Sc₂MgIn₅ (Pbam)
functional: r²SCAN
average Bader charge of Sc: 1.34 e
average Bader charge of Mg: 1.44 e
average Bader charge of In: -0.83 e

Tl₂ThBr₄Cl₂ (C2/m)
functional: r²SCAN+rVV10
average Bader charge of Tl: 0.75 e
average Bader charge of Th: 2.49 e
average Bader charge of Br: -0.65 e
average Bader charge of Cl: -0.70 e